{"compound": "(100) CuPt2Y surface", "space_group": "I4/mmm, tetragonal", "system": "film thickness 10.2 Å", "method": "HSE03", "work function [eV]": 3.65}
{"compound": "(10-10) Al3Au2RhHf3 surface", "space_group": "P-62m, hexagonal", "system": "film thickness 5.8 Å", "method": "vdW-DF-cx", "work function [eV]": 3.23}
{"compound": "(10-10) Ga3CoLa3Ge2 surface", "space_group": "P-62m, hexagonal", "system": "film thickness 18.6 Å", "method": "hybrid DFT (HSE06)", "remark": "doubtful", "work function [eV]": 2.70}
{"compound": "TaHf2S3Te3", "space_group": "Cm, monoclinic", "system": "freestanding sheet, 1-layer-thick film", "method": "HSE03", "remark": "doubtful", "work function [eV]": 4.68}
{"compound": "(010) SnNiCuAg surface", "space_group": "P21/m, monoclinic", "system": "film thickness 8.6 Å", "method": "DFT (r2SCAN)", "work function [eV]": 4.60}
{"compound": "TaNiP", "space_group": "Pnma", "system": "(010) surface, 3.6 Å film", "method": "hybrid DFT (HSE06)", "work function [eV]": 4.53}
{"compound": "PtNb8", "system": "thin (110)-oriented layer, ca. 14 Å thick, outermost niobium exchanged for molybdenum", "method": "hybrid DFT (HSE06)", "work function [eV]": 4.74}
{"compound": "Al5Cu2Ni2Ru", "system": "thin (110)-oriented layer, ~8 Å thick, indexed on the ordered crystal's axes, outermost Al replaced by Ti", "method": "HSE12s", "work function [eV]": 4.29}